Calculated properties

MS0 gives cubic V₃Te [Pm3̄n] a density of states N(E) averaged over approximately E_F ± 0.4 eV of 0.613 states/eV per atom. WC gives tetragonal Au₂In₃Sb [P4̄m2] a density of states N(E) averaged over approximately E_F ± 0.4 eV of 0.361 states/eV per atom. HSE gives a lithium atom occupying a palladium lattice site (LiPd) (14-fold site) in tetragonal Mg₂Pd₅P₂ [P4/mmm] (substitution level 1/20) a density of states N(E) averaged over approximately E_F ± 0.4 eV of 0.191 states/eV per atom. GGA-PBEsol gives a neutral vacancy on the palladium sublattice (VPd) (11-fold site) in monoclinic PtPdSi [Cm] (27 atoms/cell) a density of states N(E) averaged over approximately E_F ± 0.4 eV of 0.212 states/eV per atom. LDA gives Zn substituting for Ni in ScNi2Al [Fm-3m] (1 in 16) a density of states N(E) averaged over approximately E_F ± 0.4 eV of 0.611 states/eV per atom. SG4 predicts that monoclinic HfTa₅C₆ [C2/m] has a density of states N(E) averaged over approximately E_F ± 0.4 eV of 0.280 states/eV per atom. r2SCAN+SOC predicts that Sc4Ru2GaSn [R-3m] has a density of states N(E) averaged over approximately E_F ± 0.4 eV of 0.474 states/eV per atom. r²SCAN predicts that a neutral vacancy on the magnesium sublattice (VMg) (site 2 of 3) in tetragonal Ba₂Mg₄GaSn₃ [P4̄m2] (30 atoms/cell) has a density of states N(E) averaged over approximately E_F ± 0.4 eV of 0.437 states/eV per atom. HSE gives Mg substituting for In in Ag7In [Fm-3m] (1 in 4) a density of states N(E) averaged over approximately E_F ± 0.4 eV of 0.220 states/eV per atom. WC predicts that trigonal TaNbCN [P3m1] has a density of states N(E) averaged over approximately E_F ± 0.4 eV of 0.508 states/eV per atom. WC gives a neutral Hf vacancy in HfCr2 [Fd-3m] (24-atom cell) a density of states N(E) averaged over approximately E_F ± 0.4 eV of 1.094 states/eV per atom. r2SCAN+SOC gives a neutral vacancy on the gold sublattice (VAu) in tetragonal Au₄Zn₃In [P4/mmm] (32 atoms/cell) a density of states N(E) averaged over approximately E_F ± 0.4 eV of 0.267 states/eV per atom.